Computed values

r2SCAN+rVV10, against HSE06's band edges run on YInS2 (space group R-3m), H_{i} finished: defect's donor level, below the conduction-band bottom = 1.05 eV, interstitial hydrogen's acceptor level above the valence-band top = 0.46 eV, defect's deepest level, from the nearer band edge = 0.46 eV
r2SCAN, against HSE06's band edges run on lanthanum oxytelluride (space group I4/mmm), Sr_{La} finished: defect's donor level, below the conduction-band bottom = 2.78 eV
r2SCAN, against HSE06's band edges run on NaLaSiSe4 (space group Ama2), interstitial H finished: defect's donor level, below the conduction-band bottom = 1.27 eV, defect's acceptor level, above the valence-band top = 1.53 eV, defect's deepest level, from the nearer band edge = 1.27 eV, formation energy of interstitial H⁺ at the valence-band top, from H2 gas = 0.39 eV
r2SCAN, against HSE06's band edges run on K2Cd2O3 (space group P21/c), N_{O} finished: defect's donor level, below the conduction-band bottom = 1.35 eV, defect's acceptor level, above the valence-band top = 1.67 eV, defect's deepest level, from the nearer band edge = 0.58 eV
r2SCAN, against HSE06's band edges run on K2Re3Se6 (space group C2/c), H_{i} finished: defect's donor level, below the conduction-band bottom = 0.35 eV, defect's acceptor level, above the valence-band top = 1.60 eV, defect's deepest level, from the nearer band edge = 0.35 eV
r2SCAN+rVV10, against HSE06's band edges run on lead(II) iodide (space group P63/mmc), H_{i} finished: defect's donor level, below the conduction-band bottom = 1.68 eV, interstitial hydrogen's acceptor level above the valence-band top = 1.18 eV, defect's deepest level, from the nearer band edge = 1.18 eV
r2SCAN+rVV10, against HSE06's band edges run on KAlTe2 (space group I4/mcm), Sb on Te's site finished: defect's donor level, below the conduction-band bottom = 2.25 eV, dopant's acceptor level above the valence-band top = 1.13 eV, defect's deepest level, from the nearer band edge = 1.13 eV
r2SCAN+rVV10, against HSE06's band edges run on AgCuI2 (space group P-4m2), interstitial H finished: defect's donor level, below the conduction-band bottom = 2.30 eV, interstitial hydrogen's acceptor level above the valence-band top = 1.25 eV, defect's deepest level, from the nearer band edge = 1.15 eV
r2SCAN+rVV10, against HSE06's band edges run on ThSnCl6 (space group P-6), In on Sn's site finished: defect's donor level, below the conduction-band bottom = 2.46 eV, defect's acceptor level, above the valence-band top = 1.65 eV, defect's deepest level, from the nearer band edge = 1.65 eV
r2SCAN, against HSE06's band edges run on zinc thioaluminate (space group Pmm2), P_{S} finished: defect's donor level, below the conduction-band bottom = 3.06 eV, dopant's acceptor level above the valence-band top = 0.65 eV, defect's deepest level, from the nearer band edge = 0.65 eV
r2SCAN, against HSE06's band edges run on Ac2O2Te (space group I4/mmm), Sr_{Ac} finished: defect's donor level, below the conduction-band bottom = 2.93 eV, dopant's acceptor level above the valence-band top = 0.34 eV, defect's deepest level, from the nearer band edge = 0.34 eV
r2SCAN+rVV10, against HSE06's band edges run on PbCuBr3 (space group Cmcm), H_{i} finished: defect's donor level, below the conduction-band bottom = 1.54 eV, interstitial hydrogen's acceptor level above the valence-band top = 1.61 eV, defect's deepest level, from the nearer band edge = 1.14 eV
r2SCAN, against HSE06's band edges run on KLi2Sb (space group P63/mmc), H_{i} finished: defect's donor level, below the conduction-band bottom = 0.86 eV, interstitial hydrogen's acceptor level above the valence-band top = 0.24 eV, defect's deepest level, from the nearer band edge = 0.24 eV
r2SCAN, against HSE06's band edges run on tetrasodium orthosilicate (space group P-1), N_{O} finished: defect's donor level, below the conduction-band bottom = 3.84 eV, dopant's acceptor level above the valence-band top = 3.19 eV, defect's deepest level, from the nearer band edge = 1.84 eV
r2SCAN, against HSE06's band edges run on tetragonal PTO (space group P4mm), Al_{Ti} finished: defect's donor level, below the conduction-band bottom = 3.06 eV, defect's acceptor level, above the valence-band top = 0.01 eV, defect's deepest level, from the nearer band edge = 0.01 eV
r2SCAN+rVV10, against HSE06's band edges run on PbInBr3 (space group Cmcm), H_{i} finished: defect's donor level, below the conduction-band bottom = 1.23 eV, interstitial hydrogen's acceptor level above the valence-band top = 1.38 eV, defect's deepest level, from the nearer band edge = 1.23 eV